[hybrid DFT (HSE06)] Sc5Pt4Ga (P4/mmm): calculated bandgap = 0.00 eV
[HSE06+D3] AlSe (Cmcm, no. 63): calculated bandgap = 1.99 eV
[HSE06+D3(BJ)] Ti₂TeSe₆ (C2/m, no. 12), two-dimensional (2D) nanosheet, 3 layers: calculated bandgap = 0.59 eV
[HISS] LaRuGe (P4/nmm, no. 129), (100) surface, 4.3 Å film: calculated bandgap = 0.00 eV
[hybrid DFT (HSE06)] CaAuZn2 (Cmcm), (010) surface, 9.9 Å film: calculated bandgap = 0.00 eV
[DFT (r2SCAN)] Ti₅Mo (P-1, no. 2), (001) surface, 13.2 Å film: calculated bandgap = 0.00 eV
[rev-vdW-DF2] ZrSnTe4 (Cmc21) (remark: doubtful: the gap is so narrow that the bands may be crossed or inverted): calculated bandgap = 0.07 eV
[hybrid DFT (HSE06)] MgPb₂SSe₂ (Imm2, no. 44), (100) surface, 8.1 Å film: calculated bandgap = 2.08 eV
[hybrid DFT (HSE06)] CaLaNiCu (Amm2, no. 38), (010) surface, 3.9 Å film: calculated bandgap = 0.00 eV
[hybrid DFT (HSE06)] Au₃In, (001)-oriented film, about 10 Å thick, with Al for the outermost In: calculated bandgap = 0.00 eV
[HISS+SOC] PtSSe (Cm, no. 8), two-dimensional (2D) nanosheet, 2 layers: calculated bandgap = 1.63 eV
[DFT (r2SCAN)] Nb₄NiP (P4/mcc, no. 124): calculated bandgap = 0.00 eV
[hybrid DFT (HSE06)] Ti4Ir3, (10-10) film, about 13 Å thick, with Nb for the outermost Ti: calculated bandgap = 0.00 eV
[HSE06+D3(BJ)] Mo5S6Se4 (Cm), sheet, 1 layer: calculated bandgap = 2.04 eV
[DFT (r2SCAN)] Mg₃Ga (Pm-3m, no. 221), (111) surface, 5.0 Å film: calculated bandgap = 0.00 eV
[rVV10] PbZnTe₂ (R3m, no. 160), two-dimensional (2D) nanosheet, 1 layer: calculated bandgap = 1.16 eV